Simulation summary

OH-terminated α-cristobalite SiO<sub>2</sub>(101), 4.9 single SiOH/nm², reaction Mg-O-H* + Hf(NMe2)4 → Mg-O-Hf(NMe2)3* + HNMe2 (next cycle's ligand exchange; following O-H* + MgCp2 → O-Mg(C5H5)* + CpH and then O-Mg(C5H5)* + H2O → O-Mg(OH)* + CpH; the grafted Mg is bonded to two O and one OH of the surface), 1.63 nm² cell
functional: rev-vdW-DF2//r2SCAN+rVV10
remark: not checked against measurements; the reference surface relaxed to a lower form
ΔE<sub>rxn</sub> from the separated reactants to the separated products: -0.96 eV
energy change from separated reactants to products still adsorbed on the surface: -2.09 eV
energy required to desorb the gaseous product: 1.13 eV